pristine wurtzite ZnO(10-10), surface Zn atom (bonded to 3 O, and to N of the adsorbate; 0.1 Å above the adsorbate-free surface's top heavy atom) beside the adsorbed product of the step SiH3* → SiH2* + H* (earlier: SiH3(NiPr2) dissociates at its bond to NiPr2), at a coverage of 0.75/nm²; PBEsol ΔSCF on r²SCAN+rVV10 geometries (remark: its lab check passed, but had no case like this; its calibration, in a metal, may not carry over; the product may have lower forms); Zn 2p3/2 BE (vs. E_vac of the adsorbate-free surface, one-point calibration to experiment): 1025.94 eV